First-principles data

formula & space group & system & functional & remark & ΔE_sub [eV] \\
\hline
Cs₅AuAs₂ & R3̄m, rhombohedral & Cd incorporated on the Au sublattice (Cd_Au), sublattice concentration 1/4 & r²SCAN & doubtful & 1.27 \\
tetragonal rutile vanadium dioxide & - & Ti incorporated on the vanadium sublattice (Ti_V), sublattice concentration 1/8 & r²SCAN & - & -1.89 \\
Ti₁₂AgIn₃ & P4/mmm, tetragonal & Si incorporated on the In sublattice (Si_In) (site 2 of 2), sublattice concentration 1/6 & vdW-DF-C09 & doubtful: it includes the strain energy of another functional's geometry & -1.45 \\
Ca₃NSb & P6₃/mmc, hexagonal & Si incorporated on the Sb sublattice (Si_Sb), sublattice concentration 1/6 & MACE-MPA-0 (machine-learned potential) & - & 2.45 \\
Cu₂ZnGeTe₄ & I4̄2m, tetragonal & Co incorporated on the Cu sublattice (Co_Cu), sublattice concentration 1/8 & LDA & doubtful: it includes the strain energy of another functional's geometry & 1.25 \\
NiAgCu₂In₂ & P3m1, trigonal & Au incorporated on the Ag sublattice (Au_Ag), sublattice concentration 1/6 & r²SCAN+SOC & - & -0.40 \\
Ta2N & P-31m & W substituting for Ta, 1 in 18 & PET-OMAD-S (machine-learned potential) & - & 1.19 \\
Sn7Si9 & Cm & As substituting for Si (site 3 of 9), 1 in 27 & r²SCAN & doubtful: it includes the strain energy of another functional's geometry & 0.16 \\
thoreaulite (Ta₂SnO₆) & - & Sc incorporated on the Ta sublattice (Sc_Ta), sublattice concentration 1/8 & GGA-PBEsol & - & 1.06 \\
Ag₅Cu₄ & R3, rhombohedral & Cd incorporated on the Ag sublattice (Cd_Ag) (site 1 of 3), sublattice concentration 1/20 & MS0 & doubtful: it includes the strain energy of another functional's geometry & -0.16 \\
Yb₂CN₂O₂ & P3̄m1, trigonal & Se incorporated on the N sublattice (Se_N), sublattice concentration 1/8 & r²SCAN & doubtful & 1.24 \\
M'-type yttrium tantalate & - & In incorporated on the Ta sublattice (In_Ta), sublattice concentration 1/4 & r²SCAN & - & 9.32 \\
Gd5Se2O10Br3 & C2/m & In substituting for Se, 1 in 4 & GGA-PBEsol & doubtful: the run may have ended in a false, metastable or unconverged electronic or spin state & 0.74 \\
CuHg₂GaTe₄ & I4̄, tetragonal & Zn incorporated on the Cu sublattice (Zn_Cu), sublattice concentration 1/5 & r²SCAN+D3(BJ)+SOC & doubtful: it includes the strain energy of another functional's geometry & -0.12 \\
LaIrPdAs₂ & P4/nmm, tetragonal & Sn incorporated on the As sublattice (Sn_As) (5-fold site), sublattice concentration 1/16 & HSE & doubtful: it includes the strain energy of another functional's geometry & 0.54 \\
YbCdGe & P31m, trigonal & In incorporated on the Cd sublattice (In_Cd), sublattice concentration 1/9 & r²SCAN & - & 0.35 \\
CaPt₄Ga₆ & P6̄m2, hexagonal & Ni incorporated on the Pt sublattice (Ni_Pt) (10-fold site), sublattice concentration 1/12 & r²SCAN & - & 1.11 \\
tin(IV) sulfide (SnS₂) & I4₁/amd, tetragonal & Ta incorporated on the Sn sublattice (Ta_Sn), sublattice concentration 1/8 & WC & doubtful: it includes the strain energy of another functional's geometry & -1.31 \\
LaMn₂BSi₂ & P4/mmm, tetragonal & Ga incorporated on the B sublattice (Ga_B), sublattice concentration 1/4 & SevenNet-l3i5 (machine-learned potential) & - & 1.53 \\
Cr₂₃C₆ & Fm3̄m, cubic & Cl incorporated on the C sublattice (Cl_C), sublattice concentration 1/6 & TM & doubtful: it includes the strain energy of another functional's geometry & 3.59 \\
HfPdTe4 & P-3m1 & P substituting for Te (next to 3 Pd), 1 in 16 & LDA & doubtful: it includes the strain energy of another functional's geometry & 0.59 \\
TiAl3-type Pd3In & I4/mmm & V substituting for In, 1 in 8 & GGA-PBEsol & - & 1.16 \\
aluminum nitride (AlN) & - & Se incorporated on the N sublattice (Se_N), sublattice concentration 1/24 & r²SCAN+rVV10 & doubtful: it includes the strain energy of another functional's geometry & 6.77 \\
ordered Hf₀.₅Zr₀.₅Al₂ & F4̄3m, cubic & W incorporated on the Zr sublattice (W_Zr), sublattice concentration 1/4 & SevenNet-l3i5 (machine-learned potential) & - & 2.46 \\
Sr₆AgCu & P3̄1c, trigonal & Cd incorporated on the Ag sublattice (Cd_Ag), sublattice concentration 1/4 & SOGGA & doubtful: it includes the strain energy of another functional's geometry & 0.20 \\
Ge2MnSe4 & R-3m & Ti substituting for Mn, 1 in 4 & rVV10 & - & -1.84 \\
NpB₂C & R3̄m, rhombohedral & S incorporated on the B sublattice (S_B), sublattice concentration 1/12 & r²SCAN & doubtful: it includes the strain energy of another functional's geometry & 1.72 \\
Sr2SnO4 & P42/ncm & Ir substituting for Sn, 1 in 4 & GGA-PBEsol & - & 3.47 \\
SrLa2Sn2 & P4/mbm & Pb substituting for Sn, 1 in 12 & r²SCAN+rVV10 & - & 0.20 \\
Cu₂CoCrO₄ & C2/m, monoclinic & vanadium incorporated on the Cr sublattice, sublattice concentration 1/4 & r²SCAN+rVV10 & doubtful & 1.14 \\
Pb₇S₃SeTe₃ & Cm, monoclinic & Bi incorporated on the Pb sublattice (Bi_Pb) (site 4 of 7), sublattice concentration 1/21 & PET-MAD-S 1.6 (machine-learned potential) & - & 1.00 \\
Rb₂PdO₂ & Immm, orthorhombic & S incorporated on the O sublattice (S_O), sublattice concentration 1/14 & r²SCAN & - & 0.85 \\